Simulation summary

According to PBEsol on r²SCAN+rVV10 geometries, a short-circuited Ir(110)/ZrO$_2$(100)/Ir(110) capacitor with a tetragonal (P42/nmc) film (thickness 8 cation planes, lattice fixed to that of the polar phase, pseudocubic notation, in-plane fourfold axis along the long axis of the polar phase, fcc Ir electrodes matched to the film, abrupt single-domain) (remark: not checked against measurements) has an energy relative to the same capacitor with a polar film of 36 meV per formula unit and a part of the energy relative to the polar capacitor that comes from the two interfaces and the field of 0.00 J/m².
At the LDA on PBEsol geometries level, Re randomly substituted for Rh in Rh in #225 (2.9 for every 100 atomic sites of the perfect crystal) shows a density of states at the Fermi level of 1.2 states/(eV atom).
According to r²SCAN on HSE06 geometries, the Zr$_{Hf}$–N$_{i}$ center in monoclinic HfO$_2$ (charge 0, spin 1/2, about C1 symmetry, nucleus: N with 1 O at 1.38 Å, 2 Hf at 2.18 to 2.21 Å and 1 Zr at 2.73 Å, part of the defect and with the most spin) (remark: this charge is never the stable one; in a test radical the isotropic part was over 25% off the all-electron value) has an isotropic ¹⁴N hyperfine coupling a of 45.3 MHz and an axial ¹⁴N hyperfine coupling b (A∥ = a + 2b) of 37.5 MHz.
According to ωB97X-D3(BJ), the reactant complex of the gas-phase oxidative addition Mo(C6H6)(CO)2 + HI → MoH(C6H6)I(CO)2 (singlet) has an entropy at 298 K and 1 bar relative to the separated reactants of -132.5 J/(mol K) and a total Hirshfeld charge on the first reactant's atoms of -0.16 e.
At the PBEsol on HSE06 geometries level, the Os$_{Zr}$ defect in monoclinic ZrO$_2$ (charge -3, spin 1/2, about C1 symmetry, nucleus: Os with 4 O at 1.97 to 2.09 Å and 1 Zr at 2.64 Å, part of the defect and with the most spin) (remark: transition-metal guests' couplings missed their lab check; this charge is never the stable one; the orbital term is left out, and may be large; the isotropic part lacks core polarization) shows an axial ¹⁸⁹Os hyperfine coupling b (A∥ = a + 2b) of -77.4 MHz.
At the HSE06-D3(BJ)//r²SCAN+rVV10 level, the reaction (O)2Al(OiPr)* + H2O → (O)2Al(OH)* + iPrOH (co-reactant's ligand exchange; following O-H* + AlMe2(OiPr) → O-AlMe(OiPr)* + CH4 and then O-H* + O-AlMe(OiPr)* → (O)2Al(OiPr)* + CH4; the grafted Al is bonded to two O, one OH and one Si of the surface) on amorphous SiO$_2$ with a surface OH density of 4.1 nm⁻² (A$_{cell}$ = 1.45 nm²) (remark: r2SCAN+rVV10 missed its lab check on barriers; one patch of a glass that a learned potential made) shows an activation barrier (from the adsorbed state) of 0.37 eV, a transition-state energy (relative to the separated reactants) of -0.83 eV, a reverse barrier (from the adsorbed products) of 0.66 eV and an overall barrier (largest rise from any state to a later one, desorption included) of 1.81 eV.
According to PBEsol on HSE06 geometries, the N$_{C}$–S$_{C}$ center in 4H-SiC (4H polytype, charge 0, spin 1/2, on the hexagonal site of C and the quasi-cubic site of C, about Cs symmetry, nucleus: S with 4 Si at 2.15 to 2.46 Å, part of the defect, 2.33 Å from the atom with the most spin) (remark: probably depends on the cell's size; the isotropic part lacks core polarization) has an isotropic ³³S hyperfine coupling a of 30.5 MHz and an axial ³³S hyperfine coupling b (A∥ = a + 2b) of 1.34 MHz.
According to RPBE at r²SCAN's lattice, Be on Ga's site next to Te on As's site in zinc-blende GaAs in F-43m (charge 0, C3v symmetry) has a mean distance from Be to 3 As neighbours (for the defect's Be, 64-site cell, one k-point) of 2.242 Å.
According to hybrid DFT (HSE06), the Li$_{Ga}$–Ti$_{Ga}$ center in β-Ga$_2$O$_3$ (charge 0, spin 1/2, on the Ga site with 4 O at a mean 1.84 Å and the Ga site with 6 O at a mean 2.00 Å, about C1 symmetry, nucleus: Ti with 6 O at 1.75 to 2.21 Å, part of the defect, 4.52 Å from the atom with the most spin) (remark: not checked against measurements) has a quadrupole coupling eQVzz/h of ⁴⁷Ti of -36.1 MHz and a field-gradient asymmetry η of 0.86.
According to rev-vdW-DF2, the reaction SiHCl$_3$* → SiCl$_3$* + H* on Si-terminated CoSi$_2$(111) precovered with 3.4 (EtCp) per nm² (slab cell with a surface area of 1.49 nm²) (remark: the layer has a lower arrangement that the search missed; the barrier may be too high, as the path starts above the reactants' lowest state; the layer rearranges into a higher form than its reference, and a lower one may exist; the barrier may be too low, as DFT didn't follow the whole path) has a Si-H distance in the transition state (breaking bond) of 2.23 Å, a magnitude of the transition state's imaginary frequency (rigid slab) of 75 cm-1, a net Bader charge on the adsorbate in the transition state of -0.77 e and a zero-point correction to the forward barrier of -0.13 eV.
According to r²SCAN + one-dimensional multiphonon theory with HSE06 coupling, the P$_{N}$–F$_{i}$ center in wurtzite GaN in #186 (μ$_{tot}$(q = +2) = 1 μB, μ$_{tot}$(q = +1) = 0 μB, q = +1 in a metastable atomic configuration) (remark: it has rearranged away from the named sites; one charge is never the lowest (negative U); other routes probably dominate; depends on where the coupling is taken; such values missed their lab check badly, and real capture can be far faster) has a direct multiphonon capture cross-section at 300 K (electron capture at charge +2) of 1.6e-16 cm².
According to rev-vdW-DF2, COOH adsorbed on Mo(110) precovered with 1.1 PhMe per nm² (slab cell with a surface area of 1.75 nm²) (remark: this method missed its lab check on clean surfaces) has a formation energy (against H2O(g), CH4(g) and H2(g)) of 0.52 eV.